First-principles data

Compound, Symmetry, Case, Functional, Remark, Surface energy per unit area [J/m^2]
AlB2P3, Cmc21, "(110) slab, 5.2 Å thin film", GGA-PBE, -, 1.1
Mo2FeRbO8, P-3m1, "(10-10) slab, 14.6 Å thin film", PBEsol+U, doubtful: it includes the strain energy of another functional's geometry, 2.0